DFT results

At the r2SCAN level, Sr6RhAu3 (P2_1/c) shows an average Bader volume of Sr of 24.2 Å³, an average Bader volume of Rh of 48.2 Å³ and an average Bader volume of Au of 50.0 Å³.

At the r2SCAN level, Sr4ZnSn8 (Pmm2) shows an average Bader volume of Sr of 21.1 Å³, an average Bader volume of Zn of 20.3 Å³ and an average Bader volume of Sn of 37.7 Å³.

According to r2SCAN, MnPd12Pt3 (P4/mmm) has an average Bader volume of Mn of 10.8 Å³, an average Bader volume of Pd of 14.8 Å³ and an average Bader volume of Pt of 16.9 Å³.

According to r2SCAN, CoPd3Ge4 (Pm) has an average Bader volume of Pd of 16.9 Å³, an average Bader volume of Co of 12.2 Å³ and an average Bader volume of Ge of 15.0 Å³.